Calculated properties

perovskite modification of LaGaO3, relaxed to zero stress, Pnma symmetry, referred to the pseudocubic cell with a ≤ b ≤ c by r²SCAN+rVV10 (remark: not checked against measurements) → average bond angle at the anions bridging octahedra 159.1 °, maximum absolute deviation of the lattice angles α, β, γ from 90° 0.3 °
perovskite (SrTiO3)_8 containing 4 substitutional Ca at Sr positions, one quasi-random cell, (001) film clamped to the lattice of SrVO3, space group Pm, pseudocubic axes a ≤ b by DFT (LDA) (remark: not checked against measurements; the perovskite cell's tilts and polarity may come from its cation order; for one orientation of the dopants) → average bond angle at the anions bridging octahedra 159.7 °, maximum absolute deviation of the lattice angles α, β, γ from 90° 0.1 °